Calculated properties

At the rev-vdW-DF2 level, the band of the bend of OH bonded to Si and Sn (one mode per cell) at the reacting site before the step Sn-O-H* + HfCl4 → Sn-O-HfCl3* + HCl (earlier: SnCl4 binds at O-H and loses Cl as HCl, then H2O replaces the grafted group's Cl with OH, releasing HCl (three times)) on α-cristobalite SiO2(101) surface with 4.9 single silanol groups per nm² (cell covering 1.6 square nanometres) (remark: such values missed their lab check in r2SCAN+rVV10) shows a harmonic vibrational frequency of 991 1/cm.